Calculated properties

titanium(IV) carbide (TiC) (space group Fm-3m), P diffusing interstitially, in its equilibrium configuration P kicks out a host C atom and occupies its site; r2SCAN + harmonic transition-state theory (remark: not checked against measurements; the lowest interstitial has a host atom off its site, which may take a high barrier to reach; in the undisturbed crystal it would dissolve less, bind to vacancies more strongly and perhaps move faster; a lower path may have been missed; most of the impurity would be trapped at vacancies, so a measured diffusivity would be lower; reaching this path from the most stable site may cost more); log₁₀ D (D in m²/s) at 100 °C -53.4; log₁₀ D (D in m²/s) at 400 °C -32.9; log₁₀ D (D in m²/s) at 800 °C -23.3; diffusion activation energy Q (from the slope of the Arrhenius plot at 400 °C) 3.41 eV; base-10 logarithm of the Arrhenius prefactor for diffusion in m²/s at 400 °C -7.3
titanium diboride (TiB2) (space group P6/mmm), F diffusing interstitially, easiest diffusion direction, lying in (001); PBEsol + harmonic transition-state theory on rescaled r2SCAN geometries and vibrations (remark: not checked against measurements; most of the impurity would be trapped at vacancies, so a measured diffusivity would be lower); log₁₀ D (D in m²/s) at 100 °C -23.0; log₁₀ D (D in m²/s) at 400 °C -15.6; log₁₀ D (D in m²/s) at 800 °C -12.2; diffusion activation energy Q (from the slope of the Arrhenius plot at 400 °C) 1.24 eV; base-10 logarithm of the Arrhenius prefactor for diffusion in m²/s at 400 °C -6.3
iridium(IV) oxide (IrO2) (space group P42/mnm), C diffusing interstitially, C sitting on an O site, O displaced, slowest direction, in-plane (001); RPBE + harmonic transition-state theory on rescaled r2SCAN geometries and vibrations (remark: not checked against measurements; most of the impurity would be trapped at vacancies, so a measured diffusivity would be lower); log₁₀ D (D in m²/s) at 100 °C -36.4; log₁₀ D (D in m²/s) at 400 °C -23.1; log₁₀ D (D in m²/s) at 800 °C -16.9; diffusion activation energy Q (from the slope of the Arrhenius plot at 400 °C) 2.21 eV; base-10 logarithm of the Arrhenius prefactor for diffusion in m²/s at 400 °C -6.5
MoSi2 (space group I4/mmm), B migration by the interstitial mechanism, in the slowest direction, within the (001) plane; r2SCAN+rVV10 + harmonic transition-state theory on rescaled r2SCAN geometries and vibrations (remark: not checked against measurements; most of the impurity would be trapped at vacancies, so a measured diffusivity would be lower); log₁₀ D (D in m²/s) at 100 °C -42.8; log₁₀ D (D in m²/s) at 400 °C -26.4; log₁₀ D (D in m²/s) at 800 °C -18.8; diffusion activation energy Q (from the slope of the Arrhenius plot at 400 °C) 2.73 eV; base-10 logarithm of the Arrhenius prefactor for diffusion in m²/s at 400 °C -5.9
zirconium disilicide (ZrSi2) (space group Cmcm), S diffusing interstitially, in its stable configuration S displaces Si and occupies its site, along [100], where diffusion is fastest; r2SCAN+rVV10 + harmonic transition-state theory on rescaled r2SCAN geometries and vibrations (remark: not checked against measurements; one saddle of the network is mostly a move of host atoms, with an assumed prefactor; most of the impurity would be trapped at vacancies, so a measured diffusivity would be lower); log₁₀ D (D in m²/s) at 100 °C -21.8; log₁₀ D (D in m²/s) at 400 °C -15.2; log₁₀ D (D in m²/s) at 800 °C -12.2; diffusion activation energy Q (from the slope of the Arrhenius plot at 400 °C) 1.09 eV; base-10 logarithm of the Arrhenius prefactor for diffusion in m²/s at 400 °C -7.0
added chlorine atom in amorphous TiN, averaged over the simulated samples, no tunneling contribution; RPBE + harmonic transition-state theory on rescaled r2SCAN geometries and vibrations (remark: not checked against measurements; the glass itself settled at a site, which makes this unsure; a most stable site has a host atom moved to another place, and a lower one may have been missed; one hop may have a higher saddle; an unconverged hop may be higher; mostly host atoms move at a saddle, so the prefactor is poor; a site's energy may be too low, if the glass itself settled; the chain of hops may not join up in DFT; for H in metallic glasses such barriers are mostly above the measured ones; a learned potential made the glass; may be off by several orders of magnitude); log₁₀(D/m² s⁻¹) at 25 °C -71.4; log₁₀(D/m² s⁻¹) at 100 °C -58.5; log₁₀(D/m² s⁻¹) at 400 °C -35.6
trinickel aluminide (Ni3Al) (space group Pm-3m), S diffusing interstitially; RPBE + harmonic transition-state theory on rescaled r2SCAN geometries and vibrations (remark: not checked against measurements; run without spin, though r2SCAN would give the crystal moments; most of the impurity would be trapped at vacancies, so a measured diffusivity would be lower); log₁₀ D (D in m²/s) at 100 °C -26.7; log₁₀ D (D in m²/s) at 400 °C -17.1; log₁₀ D (D in m²/s) at 800 °C -12.6; diffusion activation energy Q (from the slope of the Arrhenius plot at 400 °C) 1.60 eV; base-10 logarithm of the Arrhenius prefactor for diffusion in m²/s at 400 °C -5.1
zirconium(III) nitride (ZrN) (space group Fm-3m), S diffusing interstitially, in its equilibrium configuration S kicks out a host N atom and occupies its site; r2SCAN+rVV10 + harmonic transition-state theory on rescaled r2SCAN geometries and vibrations (remark: not checked against measurements; the lowest interstitial has a host atom off its site, which may take a high barrier to reach; in the undisturbed crystal it would dissolve less, bind to vacancies much more strongly and perhaps move faster; the small cell strains the interstitial, raising its energy; the small cell strains the saddle, raising its energy; a lower path may have been missed; most of the impurity would be trapped at vacancies, so a measured diffusivity would be lower); log₁₀ D (D in m²/s) at 100 °C -54.2; log₁₀ D (D in m²/s) at 400 °C -33.4; log₁₀ D (D in m²/s) at 800 °C -23.7; diffusion activation energy Q (from the slope of the Arrhenius plot at 400 °C) 3.46 eV; base-10 logarithm of the Arrhenius prefactor for diffusion in m²/s at 400 °C -7.4
niobium subnitride (Nb2N) (space group P-31m), F diffusing interstitially, direction of minimum diffusion coefficient: [001]; RPBE + harmonic transition-state theory on rescaled r2SCAN geometries and vibrations (remark: not checked against measurements; the barrier for three-dimensional diffusion is at rougher settings; one hop wasn't confirmed by a DFT saddle, so a barrier may be higher); log₁₀ D (D in m²/s) at 100 °C -23.0; log₁₀ D (D in m²/s) at 400 °C -15.7; log₁₀ D (D in m²/s) at 800 °C -12.3; diffusion activation energy Q (from the slope of the Arrhenius plot at 400 °C) 1.21 eV; base-10 logarithm of the Arrhenius prefactor for diffusion in m²/s at 400 °C -6.6
molybdenum mononitride (MoN) (space group Pnma), S diffusing interstitially, in its stable configuration S displaces N and occupies its site, along [010], where diffusion is fastest; r2SCAN+rVV10 + harmonic transition-state theory on rescaled r2SCAN geometries and vibrations (remark: not checked against measurements; the small cell strains the interstitial, raising its energy; the barrier along one axis is at rougher settings; a lower path may have been missed; most of the impurity would be trapped at vacancies, so a measured diffusivity would be lower); log₁₀ D (D in m²/s) at 100 °C -68.1; log₁₀ D (D in m²/s) at 400 °C -40.9; log₁₀ D (D in m²/s) at 800 °C -28.3; diffusion activation energy Q (from the slope of the Arrhenius plot at 400 °C) 4.51 eV; base-10 logarithm of the Arrhenius prefactor for diffusion in m²/s at 400 °C -7.1
ruthenia (RuO2) (space group P42/mnm), Ar diffusing interstitially, in the (001) plane, where transport is slowest; PBEsol + harmonic transition-state theory on rescaled r2SCAN geometries and vibrations (remark: not checked against measurements; run without spin, though r2SCAN would give the crystal moments; the small cell strains the interstitial, raising its energy; most of the impurity would be trapped at vacancies, so a measured diffusivity would be lower; reaching this path from the most stable site may cost more); log₁₀ D (D in m²/s) at 100 °C -26.2; log₁₀ D (D in m²/s) at 400 °C -17.7; log₁₀ D (D in m²/s) at 800 °C -13.7; diffusion activation energy Q (from the slope of the Arrhenius plot at 400 °C) 1.41 eV; base-10 logarithm of the Arrhenius prefactor for diffusion in m²/s at 400 °C -7.1
platinum dialuminide (PtAl2) (space group Fm-3m), P diffusing interstitially, in its equilibrium configuration P kicks out a host Pt atom and occupies its site; PBEsol + harmonic transition-state theory on rescaled r2SCAN geometries and vibrations (remark: not checked against measurements; the lowest interstitial has a host atom off its site, which may take a high barrier to reach; in the undisturbed crystal it would dissolve less, bind to vacancies much more strongly and perhaps move faster; reaching this path from the most stable site may cost more); log₁₀ D (D in m²/s) at 100 °C -35.3; log₁₀ D (D in m²/s) at 400 °C -22.5; log₁₀ D (D in m²/s) at 800 °C -16.5; diffusion activation energy Q (from the slope of the Arrhenius plot at 400 °C) 2.13 eV; base-10 logarithm of the Arrhenius prefactor for diffusion in m²/s at 400 °C -6.5
Ta (space group P42/mnm), S migration by the interstitial mechanism, in the slowest direction, within the (001) plane; RPBE + harmonic transition-state theory on rescaled r2SCAN geometries and vibrations (remark: not checked against measurements); log₁₀ D (D in m²/s) at 100 °C -20.1; log₁₀ D (D in m²/s) at 400 °C -13.7; log₁₀ D (D in m²/s) at 800 °C -10.8; diffusion activation energy Q (from the slope of the Arrhenius plot at 400 °C) 1.06 eV; base-10 logarithm of the Arrhenius prefactor for diffusion in m²/s at 400 °C -5.8